| compound | case | functional | remark | result |
|---|---|---|---|---|
| β-phase Si$_{3}$N$_{4}$ (0001) facet with areal densities [Si-H] = 6.0 nm⁻² and [NH] = 6.0 nm⁻² | HfCl4 adsorbed, cell footprint 1.50 nm² | r2SCAN+rVV10 | - | minimum Cl(molecule)–H(surface) distance 2.56 Å; net Bader charge on the adsorbed molecule -0.05 e |
| reduced-density amorphous InGaZnO$_{4}$ (ρ = 5.24 g cm⁻³) | O atom (bonded to 2 In and 1 Zn; 3.64 Å from the defect) at interstitial H (charge +1; as a hydroxyl; nearest metals Ga at 2.3 Å, Zn at 2.5 Å, In at 2.6 Å, Ga at 2.8 Å and Zn at 3.4 Å) | LAK on r2SCAN geometries | such values missed their lab check; a learned potential made the glass; includes a lasting rearrangement of the glass | electric quadrupole coupling constant C_Q of the O-17 nucleus 3.82 MHz |